Computed values

Hf2Zr2SnS10 (C2/m), free-standing 2D crystal, 2 layers / TM / electron affinity 5.50 eV
LaN2 (I4/mmm), neutral N vacancy, 24-atom cell / HSE06 hybrid DFT / density of states N(E) averaged over approximately EF ± 0.4 eV 0.400 states/eV per atom
cubic titanium trialuminide / r2SCAN meta-GGA / formation energy per atom -0.42 eV/atom [expt.: TiAl3 (I4/mmm): formation enthalpy -142.26 kJ/mol (298 K)]
chalcopyrite copper indium telluride / M06 / calculated widest gap in the density of states around EF 1.342 eV / calculated E_gap (HOMO-LUMO) 1.342 eV [expt.: band gap 1.01 eV (chalcopyrite)]
HfPdCu (P4/nmm) / r2SCAN meta-GGA / lattice parameter a 3.389 Å / unit-cell parameter c 8.346 Å
MoSi2-type Ti2Pd, platinum substitutional on palladium (Pt_Pd), 20% Pt / TASK / density of states N(E) averaged over approximately EF ± 0.4 eV 0.594 states/eV per atom
(010) BaPdCl4 surface (Pbcn), 12.4 Å film / DFT (PBEsol) / IP 5.64 eV
(001) Ta2Ru surface (I4/mmm), 14.5 Å film / HISS+SOC (remark: doubtful: it includes the strain energy of another functional's geometry) / surface energy σ 4.44 J/m²
TiCo6Si6 (P6/mmm) / PBEsol+DMFT / largest screened d-shell local moment in the paramagnetic phase 0.423 μB / largest instantaneous d-shell magnetic moment 1.643 μB / mass enhancement m*/m 1.374
RbK2Cu3As2 (R-3m), Sn substituting for As, 1 in 8 / DFT (PBEsol) / calculated widest gap in the density of states around EF 0.622 eV / calculated E_gap (HOMO-LUMO) 0.000 eV
HfNbTi3C5 (I4mm), (110) surface, 6.6 Å film / r2SCAN meta-GGA / density of states N(E) averaged over approximately EF ± 0.2 eV 0.169 states/eV per atom
Co3Ni4Cu (P2/m) / r2SCAN meta-GGA / lattice parameter a 4.264 Å / b-axis lattice constant 4.944 Å / unit-cell parameter c 4.314 Å
KAgCO3 (Pcca), Ge substituting for C, 12.5% Ge / r2SCAN meta-GGA / lattice parameter a 5.712 Å / b-axis lattice constant 10.44 Å / unit-cell parameter c 5.920 Å / average nearest-neighbor distance at the 3-coordinate dopant site 1.714 Å / relative variation of the volume per atom 2.474 %
(110) La2RhSn4 surface (Amm2), 4.8 Å film / PET-OMat-S (machine-learned potential) / surface energy σ 0.77 J/m²
In4Al4PAs7 (R3m) / HISS / calculated widest gap in the density of states around EF 1.661 eV / calculated E_gap (HOMO-LUMO) 1.661 eV
(110) Ti2CoPd surface (P4/mmm), 7.9 Å film / r2SCAN+rVV10 (remark: doubtful) / density of states N(E) averaged over approximately EF ± 0.2 eV 0.825 states/eV per atom / spin polarisation of the electronic states near the Fermi level 10.83 % / highest spin magnetic moment among all atomic sites 1.410 μB
(001) MnAsSe surface (P21/c), 10.7 Å film / DFT (PBEsol) / net magnetic moment μ 0.33 μ_B/atom
(10-11) FeNi6 surface (R-3), 4.1 Å film / r2SCAN meta-GGA (remark: doubtful) / spin polarisation of the electronic states near the Fermi level -73.51 %
RbNaZnS2 (C2/c), silver substitutional on zinc (Ag_Zn), 1 in 6 / DFT (PBEsol) / total magnetization of the cell 0.999 μB / highest spin magnetic moment among all atomic sites 0.195 μB
Y6ZnSe5 (C2/m), neutral selenium vacancy (V_Se) (site 2 of 3), 36-atom cell / HSE06 hybrid DFT / density of states N(E) averaged over approximately EF ± 0.4 eV 0.318 states/eV per atom
Hf6Sb2As, (10-10) thin film, about 13 Å thick (on the ordered crystal's own axes), with Ti for the outermost Hf / HISS / net magnetic moment μ 0.32 μ_B/atom
Mg2Sc2MnS6, (110) thin film, about 10 Å thick (on the ordered crystal's own axes), with Se for the outermost S / r2SCAN meta-GGA / electron affinity 4.07 eV
RbMgMnCl6 (C2) / HSE06 hybrid DFT / net magnetic moment μ 0.44 μ_B/atom
BaTiV2O8 (C2/m), As substituting for O (site 1 of 3), 1 in 32 / DFT (PBEsol) (remark: doubtful: the moment doesn't fit the electron count, so bands are partly filled on this k-mesh) / total magnetization of the cell 0.666 μB / highest spin magnetic moment among all atomic sites 0.085 μB